Simulation summary

* α-cristobalite SiO2(101) with 4.9 single silanols per nm², band of the wag of NH2 bonded to Hf (mixed with the Hf-N stretch of NH2 bonded to Hf; one mode per cell) at the reacting site after the step O-HfCl3* + NH3 → O-HfCl2(NH2)* + HCl (earlier: HfCl4 binds at O-H and loses Cl as HCl), 1.6 nm² cell: PBEsol (remark: such values missed their lab check in r2SCAN+rVV10; the product may have lower forms; less sure, as it couples to atoms that were held) harmonic wavenumber 532 cm-1
* Si(111), with one CH3 on each top Si atom, band of the symmetric C-H stretch of CH3 bonded to Si (9 modes per cell), 1.2 nm² cell: PBEsol harmonic wavenumber (intensity-weighted mean) 2943 cm-1